We ran r2SCAN+U+V (U and V by linear response) on Mn2OCl2 (Fddd, orthorhombic) (element: Mn) and found that its largest moment of an atom by r2SCAN+U+V is 4.14 μB.
We ran r2SCAN+U+V (U and V by linear response) on Li4MnFe3O8 (C2/m, monoclinic) and found that its largest moment of an atom by r2SCAN+U+V is 4.03 μB.
We ran r2SCAN+U+V (U and V by linear response) on Ni2Mn3F10 (C2/m) (element: Mn) and found that its largest moment of an atom by r2SCAN+U+V is 4.29 μB.
We ran r2SCAN+U+V (U and V by linear response) on CuFeCl4 (P-42c, tetragonal) (element: Fe) and found that its largest moment of an atom by r2SCAN+U+V is 3.95 μB.
When BiMnO2Br (P4mm, tetragonal) (element: Mn) is calculated with r2SCAN+U+V (U and V by linear response), the largest moment of an atom by r2SCAN+U+V is 4.20 μB.
We ran r2SCAN+U+V (U and V by linear response) on VF3 (R-3c, rhombohedral) (element: V) and found that its largest moment of an atom by r2SCAN+U+V is 1.56 μB.
We ran r2SCAN+U+V (U and V by linear response) on elpasolite Rb2NaCrF6 (element: Cr) and found that its largest moment of an atom by r2SCAN+U+V is 2.41 μB.
We ran r2SCAN+U+V (U and V by linear response) on NaCuNiF6 (Pc, monoclinic) (element: Cu) and found that its largest moment of an atom by r2SCAN+U+V is 1.75 μB.
When α-MoCl3 (C2/m) (element: Mo) is calculated with r2SCAN+U+V (U and V by linear response), the largest moment of an atom by r2SCAN+U+V is 2.16 μB.
When Cs2Cr2Cl5F (Cc, monoclinic) (element: Cr) is calculated with r2SCAN+U+V (U and V by linear response), the largest moment of an atom by r2SCAN+U+V is 3.16 μB.
We ran r2SCAN+U+V (U and V by linear response) on KCrCl3 (C2/c, monoclinic) (element: Cr) and found that its largest moment of an atom by r2SCAN+U+V is 3.49 μB.
When Mn2CrF6 (P42/mnm, tetragonal) (element: Cr) is calculated with r2SCAN+U+V (U and V by linear response), the largest moment of an atom by r2SCAN+U+V is 4.25 μB.
We ran r2SCAN+U+V (U and V by linear response) on ZrCl3 (Pmmn, orthorhombic) (element: Zr) and found that its largest moment of an atom by r2SCAN+U+V is 0.00 μB.